Simulation summary

According to DFT-HSE06, tetragonal Li4NF(001) surface (I4_1/a, tetragonal) (7.4 Å thick layer) has a calculated band gap of 1.56 eV.
According to DFT-PBE, Ca2Si3B (R32) has a formation energy of -0.26 eV/atom.